Computed values

Crystal	Space group	Theory	Result
Ag4BaSr3	Pm	r2SCAN	average partial charge on barium by Bader partitioning 1.10 e; average partial charge on strontium by Bader partitioning 1.28 e; average partial charge on silver by Bader partitioning -1.23 e
Fe5Pt	Cmmm	r2SCAN	average partial charge on iron by Bader partitioning 0.22 e; average partial charge on platinum by Bader partitioning -1.11 e
C20H10O4	P-1	r²SCAN+rVV10	average partial charge on carbon by Bader partitioning 0.18 e; average partial charge on hydrogen by Bader partitioning 0.09 e; average partial charge on oxygen by Bader partitioning -1.11 e
ClF6K3Re	P4/mbm	r2SCAN	average partial charge on potassium by Bader partitioning 0.89 e; average partial charge on rhenium by Bader partitioning 2.50 e; average partial charge on chlorine by Bader partitioning -0.82 e; average partial charge on fluorine by Bader partitioning -0.73 e
CaLaH5	I41md	r2SCAN	average partial charge on calcium by Bader partitioning 1.51 e; average partial charge on lanthanum by Bader partitioning 1.84 e; average partial charge on hydrogen by Bader partitioning -0.67 e
Cu2Se3Ti	P21/m	r²SCAN+rVV10	average partial charge on copper by Bader partitioning 0.28 e; average partial charge on titanium by Bader partitioning 1.62 e; average partial charge on selenium by Bader partitioning -0.73 e
O6TeW	Fm-3m	r2SCAN	average partial charge on tungsten by Bader partitioning 3.28 e; average partial charge on tellurium by Bader partitioning 3.72 e; average partial charge on oxygen by Bader partitioning -1.17 e
ZrRh6Ga5	Cmmm	r2SCAN	average partial charge on zirconium by Bader partitioning 1.71 e; average partial charge on rhodium by Bader partitioning -0.75 e; average partial charge on gallium by Bader partitioning 0.56 e